DFT results

Formula, Symmetry, Case, Method, Formation energy [eV/atom]
BiSbI6, #146, "nanosheet, number of layers: 1", PBE+D3(BJ), -0.6